DFT results

compound & space group & case & method & remark & result \\
\hline
tetragonal Se$_{4}$TiZr & P-4m2 & under 3 GPa & PBEsol & doubtful & DOS near E$_{F}$ (about ±0.2 eV) 0.140 states/eV per atom \\
orthorhombic CSi$_{5}$ & Imm2 & - & PBEsol & - & DOS near E$_{F}$ (about ±0.2 eV) 0.076 states/eV per atom \\
Zn2GaIn3O8 & R-3m & -1.2% biaxial strain in the (0001) plane & r2SCAN & - & theoretical minimum direct band gap 2.139 eV \\
PbGe7 & P3m1 & - & revPBE & - & DOS near E$_{F}$ (about ±0.2 eV) 0.136 states/eV per atom \\
tetragonal AgNaO & P4/mmm & - & revPBE & - & ΔE$_{f}$ -0.65 eV per atom \\
CuSn2 & I4/mmm & - & RPBE & - & theoretical band gap 0.00 eV \\
monoclinic Ga$_{2}$Pd$_{3}$Sb$_{2}$ & C2/m & - & PBE & - & V/N 20.3 Å3/atom \\
Ba2EuCd3O6 & P6322 & - & PBE+U & - & largest local magnetic moment (spin contribution) 6.670 μB \\
Ta3Co20B6 & Fm-3m & - & PBE & - & total magnetic moment per atom 0.47 μB per atom \\
monoclinic O$_{8}$P$_{2}$Zn$_{3}$ & C2/c & uniaxial strain ∥ [010]: +0.8% & PBE & - & conduction-band effective mass 0.44 m0 \\
monoclinic ruthenium tetroxide & C2/c & under 8 GPa & r2SCAN+rVV10 & - & theoretical band gap 2.22 eV \\
trigonal AsGaInP & P3m1 & uniaxial strain ∥ [0001]: +2.25% & PBEsol & - & V/N 24.4 Å3/atom \\
tetragonal FNiPSn & P4/mmm & under 8 GPa & PBE & - & V/N 15.6 Å3/atom \\
hexagonal C$_{2}$SiZr & P6$_{3}$mc & - & MS2 & - & harmonic average of the effective mass of holes over crystal directions 0.704 m0 \\
trigonal AlAsIn$_{2}$P$_{2}$ & P3m1 & - & GFN1-xTB (tight binding) & without LO-TO splitting & highest Γ-point phonon frequency 365 1/cm \\
rhombohedral AlAsBSb & R3m & under biaxial strain of +1.5% in the (0001) plane, other dimensions fixed & PBE+D3(BJ) & - & DOS near E$_{F}$ (about ±0.2 eV) 0.168 states/eV per atom; Fermi-surface average of v$_{F}$ 3.808 10⁵ m/s; elastic strain energy 3.585 meV atom⁻¹; average in-plane stress (tensile positive) 1.871 GPa \\